Simulation summary

According to r2SCAN, Zn5Pt6Si in Immm has a volume per atom of 14.1 Å3/atom.
According to r2SCAN shifted to the HSE06 gap + SOC, BiTeO3I in P2_1/c has an energy at which direct absorption first reaches 1 per micrometre of 2.94 eV, a calculated onset energy in excess of the band gap E_g of 0.05 eV, an energy at which direct absorption first reaches 10 per micrometre of 3.27 eV, a 589 nm absorption coefficient due to k-conserving transitions of 0.00 per μm and a photovoltaic efficiency limit of a 0.5 μm film from direct optical transitions of 5.0 %.